crystal & symmetry & functional & result & experiment \\
\hline
Hf1 La2 N2 S2 & I4$_1$/acd & r2SCAN & shear modulus 63 GPa; Young's modulus 158 GPa & - \\
Cd2 Mg2 S3 Te1 & Pmn2$_1$ & r²SCAN+rVV10 & shear modulus 16 GPa; Young's modulus 44 GPa & - \\
B1 O3 P1 Sr3 & P6$_3$/mmc & r²SCAN+rVV10 & shear modulus 43 GPa; Young's modulus 104 GPa & - \\
Ca1 F1 O3 Sc2 & Cmcm & PBEsol & shear modulus 74 GPa; Young's modulus 188 GPa & - \\
RbYHf2O6 & P21/c & r2SCAN & shear modulus 53 GPa; Young's modulus 137 GPa & - \\
Cu1 Rb1 Se1 & Pnma & r²SCAN+rVV10 & shear modulus 12 GPa; Young's modulus 32 GPa & - \\
ScAlO$_3$ perovskite & Pnma & r2SCAN & shear modulus 132 GPa; Young's modulus 331 GPa & shear modulus 140 GPa (perovskite, isotropic aggregate) \\
Rh2 Sn1 Te1 & P2$_1$/m & r²SCAN+rVV10 & shear modulus 53 GPa; Young's modulus 142 GPa & - \\
GdAlTiO5 & Pbam & r²SCAN+U & shear modulus 99 GPa; Young's modulus 252 GPa & - \\
Cs3W2Si2N8 & I-42d & r2SCAN & shear modulus 50 GPa; Young's modulus 134 GPa & - \\
Bi1 Na1 Se1 Te1 & R3m & r²SCAN+rVV10 & shear modulus 21 GPa; Young's modulus 53 GPa & - \\
Cd5 Cu2 In1 S8 & Pm & r2SCAN & shear modulus 17 GPa; Young's modulus 46 GPa & - \\
Au1 Fe2 & I4$_1$/amd & r2SCAN & shear modulus 50 GPa; Young's modulus 135 GPa & - \\
Zr8O2N7 & R-3m & r2SCAN & shear modulus 107 GPa; Young's modulus 263 GPa & - \\
BeAl2GeN4 & I-42m & r2SCAN & shear modulus 137 GPa; Young's modulus 337 GPa & - \\
C2 Ga1 Mn3 & P6$_3$/mmc & r2SCAN & shear modulus 115 GPa; Young's modulus 283 GPa & - \\
Pt9 Sc10 & I4/m & r2SCAN & shear modulus 50 GPa; Young's modulus 134 GPa & - \\
Ta2PtC2 & I4/mmm & PBEsol & shear modulus 160 GPa; Young's modulus 407 GPa & - \\
B33 TiNi & Cmcm & r2SCAN & shear modulus 45 GPa; Young's modulus 124 GPa & TiNi (phase not stated): shear modulus 27 GPa (parent (austenite) phase); TiNi (phase not stated): Young's modulus 82 GPa (shape memory alloy, 49-51 at.% Ni) \\
Sc3TiTa4C8 & R-3m & r2SCAN & shear modulus 203 GPa & - \\
Mn2 Rh2 Sb1 & P4/nmm & PBEsol & shear modulus 50 GPa; Young's modulus 132 GPa & - \\
Nb5 P4 & I4/m & r2SCAN & shear modulus 71 GPa; Young's modulus 179 GPa & - \\
Co1 Ge2 Ni3 Si2 & Pmn2$_1$ & r2SCAN & shear modulus 80 GPa; Young's modulus 209 GPa & - \\
Cu1 Hf1 Te2 & P3m1 & r2SCAN & shear modulus 20 GPa; Young's modulus 54 GPa & - \\